Calculated properties

## hexagonal BiLa3Ni3 [No. 176]
r²SCAN results
calculated E_gap: 0.00 eV